First-principles data

According to r²SCAN+SOC, a Vac_Au^0 center (site 3 of 3) in Sr2Au4ZnGe3 in P-4m2 (supercell of 30 atoms) has a density of states within about 0.4 eV of the Fermi level of 0.380 states/eV per atom.

At the r2SCAN level, LiCu2Si in Fm-3m shows a density of states within about 0.4 eV of the Fermi level of 0.208 states/eV per atom.

According to LDA, a Vac_Al^0 center (11-fold site) in γ-Cu9Al4 (supercell of 52 atoms) has a density of states within about 0.4 eV of the Fermi level of 0.229 states/eV per atom.

According to TM, an Ag_Rh center in Ti2Rh in I4/mmm (1 in every 9 substituted) has a density of states within about 0.4 eV of the Fermi level of 0.645 states/eV per atom.

According to r2SCAN, a neutral Sb-on-Au antisite in SrAu4Sb in F-43m (24-atom cell) has a density of states within about 0.4 eV of the Fermi level of 0.265 states/eV per atom.

At the HISS level, an In_Au center (site 2 of 3) in Ca2Au4AgAl3 in C222 (1 in every 12 substituted) shows a density of states within about 0.4 eV of the Fermi level of 0.334 states/eV per atom.

According to HSE06, a Rh_Au^0 center in Mg2RhAu in Fm-3m (supercell of 32 atoms) has a density of states within about 0.4 eV of the Fermi level of 0.254 states/eV per atom.

According to HSE12, a Zr_Y center in YMnNi4 in F-43m (1 in every 4 substituted) has a density of states within about 0.4 eV of the Fermi level of 0.410 states/eV per atom, a spin polarisation near the Fermi level of -20.71 %, a net spin moment of the cell of 24.69 μB and a largest spin moment on one atom of 4.430 μB.

According to r²SCAN+SOC, a Vac_Pd^0 center (site 2 of 3) in HfPd5In4 in P4/mmm (supercell of 40 atoms) has a density of states within about 0.4 eV of the Fermi level of 0.345 states/eV per atom.

According to r²SCAN+SOC, a neutral Sn interstitial in Rh2ZnSn4 in R-3m (28-atom cell) has a density of states within about 0.4 eV of the Fermi level of 0.371 states/eV per atom.

At the PBEsol level, a neutral In vacancy in Ca3InNSb2 in Immm (35-atom cell) shows a density of states within about 0.4 eV of the Fermi level of 0.502 states/eV per atom.

At the r2SCAN level, a Vac_Rb^0 center (14-fold site) in Rb3As2 in C2/c (supercell of 30 atoms) shows a density of states within about 0.4 eV of the Fermi level of 0.898 states/eV per atom.

At the PBEsol level, Sr2CoPtN in P4/mmm shows a density of states within about 0.4 eV of the Fermi level of 0.477 states/eV per atom.

According to r²SCAN+rVV10, a Zn_Cu center in TaPtCu4 in F-43m (1 in every 16 substituted) has a density of states within about 0.4 eV of the Fermi level of 0.395 states/eV per atom.

According to HSE03, Zr6VSb2 in P31m has a density of states within about 0.4 eV of the Fermi level of 0.687 states/eV per atom.

At the HSE06 level, a Vac_C^0 center (next to 6 Ta) in ZrTaC2 in R-3m (supercell of 32 atoms) shows a density of states within about 0.4 eV of the Fermi level of 0.221 states/eV per atom.

According to r²SCAN+rVV10, a Rh_Ni^0 center in Mg4Rh3Ni in R-3m (supercell of 32 atoms) has a density of states within about 0.4 eV of the Fermi level of 0.537 states/eV per atom.

According to PBEsol, a Ni_Al center (site 1 of 2) in WPt12Al3 in P4/mmm (1 in every 6 substituted) has a density of states within about 0.4 eV of the Fermi level of 0.717 states/eV per atom, a spin polarisation near the Fermi level of -12.56 %, a net spin moment of the cell of 1.583 μB and a largest spin moment on one atom of 0.862 μB.

According to r2SCAN, a Vac_Ca^0 center (4-fold site) in Ca5TaN4F2 in Amm2 (supercell of 36 atoms) (remark: doubtful: a missing or small moment may come from starting with too little spin, or none) has a density of states within about 0.4 eV of the Fermi level of 0.081 states/eV per atom.

According to r2SCAN, a Fe_Ru center (site 3 of 3) in Ru3Rh2Co5 in P3m1 (dopant: Fe, 11.1%) has a density of states within about 0.4 eV of the Fermi level of 1.060 states/eV per atom, a spin polarisation near the Fermi level of -13.21 %, a net spin moment of the cell of 31.19 μB and a largest spin moment on one atom of 3.037 μB.

According to r2SCAN, a Zn_Ga center in ordered LaIn0.5Ga0.5 in P4/mmm (1 in every 8 substituted) has a density of states within about 0.4 eV of the Fermi level of 0.610 states/eV per atom.

According to r2SCAN, an Ag_Al^0 center (site 2 of 2) in Ag2Al in P-62m (supercell of 27 atoms) (remark: doubtful) has a density of states within about 0.4 eV of the Fermi level of 0.190 states/eV per atom.

At the PBEsol level, Cd substituting for Pd in V2Pd in Fd-3m (1 in 8) shows a density of states within about 0.4 eV of the Fermi level of 0.941 states/eV per atom.

According to HSE06, a Zr_Ti^0 center (site 1 of 3) in Zr2Ti3NbN6 in Pm (supercell of 24 atoms) has a density of states within about 0.4 eV of the Fermi level of 0.300 states/eV per atom.

At the LDA level, Ca2AgAl7 in P-4m2 shows a density of states within about 0.4 eV of the Fermi level of 0.276 states/eV per atom.

According to LDA, a Vac_Al^0 center in MnIr3Al2 in P4/mmm (supercell of 24 atoms) has a density of states within about 0.4 eV of the Fermi level of 0.546 states/eV per atom, a spin polarisation near the Fermi level of -2.57 %, a net spin moment of the cell of 0.448 μB and a largest spin moment on one atom of 3.343 μB.

According to HSE06, a Vac_Zr^0 center (site 1 of 5) in Hf2Zr5C3N4 in Cm (supercell of 42 atoms) has a density of states within about 0.4 eV of the Fermi level of 0.179 states/eV per atom.

At the r2SCAN level, a Vac_Ni^0 center (next to 3 Co and 9 Ni) in CoNi4 in R-3m (supercell of 35 atoms) shows a density of states within about 0.4 eV of the Fermi level of 1.096 states/eV per atom, a spin polarisation near the Fermi level of -74.26 %, a net spin moment of the cell of 32.01 μB and a largest spin moment on one atom of 1.932 μB.

According to PBEsol, a Mg_Zn center (5-fold site) in Ca3Cu3Zn8 in C2/m (1 in every 16 substituted) has a density of states within about 0.4 eV of the Fermi level of 0.431 states/eV per atom.

According to optB88-vdW, Ti substituting for Hf (site 1 of 3) in Hf5C4N in C2/m (1 in 15) has a density of states within about 0.4 eV of the Fermi level of 0.169 states/eV per atom.

At the r2SCAN level, a neutral Si vacancy (6-fold site) in HfIr6Si4 in P-6m2 (33-atom cell) shows a density of states within about 0.4 eV of the Fermi level of 0.356 states/eV per atom.

According to PBEsol, NiAu3 in P4/mmm has a density of states within about 0.4 eV of the Fermi level of 0.914 states/eV per atom.